compound, space group, method, total magnetic moment per atom [μ_B/atom]
MgGa2Te4, Pc, r2SCAN+rVV10, 0.00
Sc2ZnB6, P6/mmm, PBEsol, 0.00